{"compound": "tungsten diselenide", "system": "lattice Se atom given an initial recoil energy, 2H phase, CN = 3 (W), 150-atom supercell, T = 0 K, r2SCAN+rVV10 lattice parameters, v₀ ∥ [-0.11 -0.89 1 -0.55], 104° from a bond axis, miss distance 1.2 Å to the Se atom 4.9 Å ahead, single MD trajectory, 11.9 eV PKA", "method": "PBEsol on r2SCAN geometries", "remark": "not checked against measurements; may be off, as a trajectory didn't conserve energy well", "maximum potential energy along the trajectory relative to the perfect crystal [eV]": 9.38}